Calculated properties

1. (2×1) phase of Cl-covered Si(001), reaction SiH4(g) + Cl* → SiH3* + HCl(g) (exchange with a surface group; the two bonds swap partners) at a surface Si atom, surface cell area 2.36 nm²: ωB97M-V//r2SCAN+rVV10 (remark: not checked against measurements; other bonds change too) forward reaction barrier from the adsorbed state 2.02 eV, ΔE‡ measured from the infinitely separated reactants 1.88 eV, energy barrier of the reverse surface reaction, from adsorbed products 1.22 eV
2. oxidation of the Ge–Si bond in the SiGe cluster model Ge(GeH<sub>3</sub>)(SiH<sub>3</sub>)(OH)-SiH<sub>3</sub> by H<sub>2</sub>O<sub>2</sub> in aqueous solution, 3 extra explicit H2O, [etchant] = 1 M, multistep oxidation, not the lowest path found: r2SCAN-D4/SMD//B3LYP-D4 (remark: this method missed its lab check; rough, as a constrained structure stands in for a saddle; ωB97M-V's barriers for Ge and SiGe are far above those from measured etch rates) effective activation Gibbs energy at 25 °C (maximum rise above the lowest preceding minimum, reactants included) 73.4 kJ mol⁻¹
3. TiN(100) clean surface, reaction MoCl5 → MoCl4* + Cl* (dissociative adsorption), surface cell area 1.16 nm²: r2SCAN+rVV10 (remark: its electronic state is in doubt) net Bader charge of the reacting Ti atom at the saddle point 1.79 e, net Bader charge of the reacting Mo atom at the saddle point 1.38 e, net Bader charge of the reacting Cl atom at the saddle point -0.67 e
4. Ga<sub>2</sub>O<sub>3</sub> in the amorphous state, Ga atom (bonded to 5 O; 2.84 Å from the defect) at interstitial H (charge -1; as a hydroxyl; nearest metals Ga at 2.4 Å, Ga at 2.4 Å, Ga at 2.5 Å, Ga at 2.8 Å and Ga at 3.2 Å): HSE06 on r2SCAN geometries (remark: such values missed their lab check; a learned potential made the glass; metals trap two of the electrons, and in HSE06 such forms are almost never as stable as charge +1; includes a lasting rearrangement of the glass) ⁷¹Ga quadrupolar coupling constant C_Q 13.5 MHz
5. hydrogenated a-SiCN containing 39 atom % H (Si<sub>36</sub>N<sub>22</sub>C<sub>28</sub>H<sub>54</sub> supercell), reaction Si-N + HCl → Si-Cl + H-N of one molecule with one Si-N bond, at one 1.77 Å bond picked for a low transition state, with the attacked Si bonded to 1 H, 1 N and 2 C, and the leaving N to 1 H and 2 Si at angles of 114° and 121° to the bond: rev-vdW-DF2 on r2SCAN+rVV10 geometries (remark: not checked against measurements; the glass is a bond-switching model) encounter complex energy relative to the infinitely separated molecule and glass -0.38 eV
6. gaseous MoO2ClI, name: chloroiododioxomolybdenum: r2SCAN-D4//ωB97X-D3(BJ) (remark: not checked against measurements; probably a little low, as the bonds to iodine come out too short) VEA 1.89 eV, VDE (anion) 2.81 eV
7. oxygen vacancy in amorphous In–Ga–Zn–O (In:Ga:Zn = 1:1:4), E<sub>F</sub> at the CBM, referenced to ½O<sub>2</sub>: r2SCAN meta-GGA (remark: a learned potential made the glass; not checked against measurements; some of its traps are shallow in r2SCAN, and may ionise in a larger cell) standard deviation of the formation energy over sites, charge state 0 0.32 eV
8. gas-phase reaction Hf(NMe2)3(NEt2) → Hf(NMe2)2(NEt2) + NMe2: r2SCAN-D4//PBE0-D3(BJ) (remark: not checked against measurements) bond dissociation enthalpy, ΔH_298 366.2 kJ mol⁻¹
9. gas-phase ion-pair formation e⁻ + Et2S2 → CH3CHSSCH2CH3⁺ + H⁻ + e⁻, parent molecule: diethyl disulfide: B2GP-PLYP-D3(BJ)//ωB97X-D3(BJ) (remark: not checked against measurements) minimum energy thermochemically required for the reaction at 0 K 9.79 eV
10. gaseous SnCl3(NCO), name: trichloro(isocyanato)tin: ωB97X-D3(BJ) zero-point energy 0.471 eV, lowest harmonic frequency 24 cm^-1, maximum harmonic vibrational wavenumber 2338 cm^-1
11. (2×2)-O_fcc/Ir(111) at θ_O = 0.25, F atom (bonded to Ir of the surface) of reacted CF2 (split into CF (on Ir and O) and F (on Ir)), surface coverage 0.98 nm⁻²: r2SCAN+rVV10 (remark: other products may be lower) r(F_ads–Ir_surf) 1.95 angstrom, z coordinate relative to the highest non-hydrogen atom of the slab without adsorbate 0.7 angstrom
12. short-circuited Rh(111)/wurtzite Al<sub>0.67</sub>Sc<sub>0.33</sub>N(0001)/Rh(111) capacitor, 8 cation layers thick, ordered alloy with minority cations in zigzag chains, fcc Rh strained to match the film, abrupt interfaces, single domain: TASK on r2SCAN+rVV10 geometries (remark: the same calculation in HSE06 missed its lab check) φ<sub>Bn</sub> at the interface where P points from the electrode into the film 2.21 eV, electron barrier height for polarization directed toward the interface 2.28 eV, hole SBH at the interface on the tail side of the polarization vector 1.73 eV, hole barrier height for polarization directed toward the interface 1.66 eV
13. ion-pair production in the gas phase (e + BClI → BI⁺ + Cl⁻ + e): ωB97M-V//ωB97X-D3(BJ) (remark: not checked against measurements) minimum energy thermochemically required for the reaction at 0 K 9.37 eV
14. NO(a) → N(a) + O(a) dissociation step on the Rh(211) facet: harmonic transition-state theory on RPBE//rev-vdW-DF2 log10 of the forward rate constant in s⁻¹ at 200 °C 1.6, log10 of the forward rate constant in s⁻¹ at 300 °C 3.4, log10 of the forward rate constant in s⁻¹ at 400 °C 4.7, log10 of the reverse rate constant in s⁻¹ at 300 °C, per site at unit coverages -2.8
15. InGaZnO<sub>4</sub> (amorphous, low density, 5.53 g/cm³), Zn atom (bonded to 4 O; 3.77 Å from the defect) at interstitial H (charge -1; as H on metal; nearest metals Ga at 1.6 Å, Zn at 2.0 Å, Ga at 2.6 Å, Zn at 3.1 Å and In at 3.2 Å): HSE06 on r2SCAN geometries (remark: such values missed their lab check; a learned potential made the glass; usually not the lowest form at this charge) C_Q (e²qQ/h) of ⁶⁷Zn 14.3 MHz
16. adsorbed CH<sub>2</sub>CCHCCH<sub>2</sub> on Al/Rh-terminated RhAl(110): rev-vdW-DF2 (remark: this method missed its lab check) ΔE<sub>form</sub> (ref. CH<sub>4</sub>(g) and H<sub>2</sub>(g)) 5.34 eV
17. the gas-phase dissociative ionization e⁻ + AlMe2(iPr) → AlMe(iPr)⁺ + CH3 + 2 e⁻: ωB97M-V//ωB97X-D3(BJ) (remark: not checked against measurements) minimum energy thermochemically required for the reaction at 0 K 9.52 eV
18. GaN (P6<sub>3</sub>mc, #186), WZ, (11-20)[0001] shear loading, other σ<sub>ij</sub> = 0: HSE06 on r2SCAN geometries (remark: the same calculation in r2SCAN missed its lab check; in r2SCAN an instability sets in before the peak) ideal shear strength (estimated at the r2SCAN peak strain) 29.6 GPa
19. P42/nmc ZrO<sub>2</sub> containing 6.25 cation% La, 3.12 cation% Ge and compensating vacancies on 1.56% of O sites, σ = 0, single SQS configuration, Zr<sub>29</sub>La<sub>2</sub>GeO<sub>63</sub>: r2SCAN+rVV10 effective coordination of La atoms 7.8, mean bond distance of La to its bonded neighbours 2.430 angstrom, effective coordination of Zr atoms 6.6, mean bond distance of Zr to its bonded neighbours 2.150 angstrom, effective coordination of Ge atoms 4.0, mean bond distance of Ge to its bonded neighbours 1.785 angstrom
20. single Cu adatom on the W(110) surface whose outermost layer is one-quarter In: r2SCAN+rVV10 (remark: not checked against measurements; the added element's arrangement is assumed) lowest-barrier direction's hop activation energy 0.811 eV
21. aqueous [Hf(C3H2O4)(OH)3(H2O)]⁻, octahedral, singlet, ligand bound by 2 carboxyl O; ligand, in any protonation state: malonate: ωB97M-V/SMD//B3LYP-D4 with 12 explicit outer waters total IAO charge of the explicit outer hydration shell -0.19 e
22. the reaction Ni(acac)2(g) + 2 SiH2I2(g) → NiSi2(s) + 3 C2H2(g) + 4 CO(g) + 4 H2(g) + 4 HI(g), acac: acetylacetonate: r2SCAN+rVV10//rev-vdW-DF2 (remark: this method missed its lab check, putting depositions too far uphill) electronic energy of reaction 15.97 eV, Gibbs free energy change at 200 °C for gaseous reactants and products each at 1 bar 6.27 eV, Gibbs free energy change at 300 °C for gaseous reactants and products each at 1 bar 4.58 eV, Gibbs free energy change at 400 °C for gaseous reactants and products each at 1 bar 2.87 eV
23. TiO<sub>2</sub> in the rutile structure with Te occupying 1 of the Ti sites in 16 formula units, stress-free, space group Fmm2: r2SCAN+rVV10 (remark: not checked against measurements; its symmetry isn't settled) Te-site ECoN 5.7, max. Te displacement from ideal site 0.04 angstrom, max. O displacement from ideal site 0.29 angstrom
24. bare Mo(110), reaction SiMe3(NMe2) → SiC4H12N* + CH3* (SiMe3(NMe2) = (dimethylamino)trimethylsilane), 1.12 nm² cell: RPBE//r2SCAN+rVV10 (remark: not checked against measurements) reaction energy before product desorption, relative to the separated reactants, with the surface annealed -0.04 eV